According to r2SCAN+rVV10, a single Co adatom on Si(111), with one F on each top Si atom (remark: this method missed its lab check on barriers; the adatom is metastable, as it's lower once it enters or rearranges the surface; it may sink or react before it hops; it lies within the top layers, so is no ordinary adatom; may depend on the cell and k-mesh; an idealized termination) has a hopping diffusion barrier E<sub>hop</sub> along the lowest-barrier direction of 1.793 eV.
According to r2SCAN+rVV10, a single Mo adatom on W(110) with Al in a quarter of its top layer (remark: not checked against measurements; the added element's arrangement is assumed) has a hopping diffusion barrier E<sub>hop</sub> along the lowest-barrier direction of 1.507 eV.